Task: estimate the PET-OMat-S+D3(BJ) (machine-learned potential) result for Cd2AsBr (No. 160) (remark: doubtful: the cell is unstable against strain in DFT).
Answer: G$_{H}$ 8.24 GPa, polycrystalline Young's modulus (Hill) 22.55 GPa, C$_{11}$ 63.61 GPa, C$_{12}$ 38.04 GPa, C$_{13}$ 12.03 GPa and C$_{33}$ 32.32 GPa

Q: What does DFT (r2SCAN) give for Sr2ZrPbO6 (Fm-3m)?
A: The G$_{H}$ is 78.16 GPa, the polycrystalline Young's modulus (Hill) is 199.7 GPa, the C$_{11}$ is 285.9 GPa, the C$_{12}$ is 81.61 GPa and the C$_{44}$ is 65.28 GPa.

Q: What does DFT (LDA) give for B$_{5}$P$_{3}$N$_{2}$ (R3m, rhombohedral)?
A: The computed E$_{g}$ (direct) is 1.446 eV.

Task: estimate the DFT (PBE) result for chalcopyrite magnesium silicon phosphide.
Answer: hole eff. mass (directional harmonic avg.) 0.343 mₑ

Q: What does DFT (LDA) give for TaTiC$_{2}$ (P4/mmm, tetragonal)?
A: The electronic DOS in a window of about ±0.2 eV centered on the Fermi energy is 0.297 states/eV per atom and the mean Fermi speed is 6.928 10⁵ m/s.

Task: estimate the r2SCAN+D3(BJ) result for Pt$_{3}$TeSe$_{5}$ (P3m1, trigonal) (+1.6% biaxial strain in the (0001) plane).
Answer: mean atomic volume 21.4 Å³ per atom

Q: What does DFT (PBE) give for Ag2InSb (Pmma)?
A: The mean atomic volume is 24.0 Å³ per atom.

Q: What does PBE0@PBE give for GeSi3 (P-4m2)?
A: The computed E$_{g}$ (direct) is 1.791 eV.